Simulation summary

Calculations on NiCoTa4 (Cccm) with HSE06 (remark: doubtful: it includes the strain energy of another functional's geometry) yield a ΔE relative to the Cmme configuration of -4.898 meV per atom.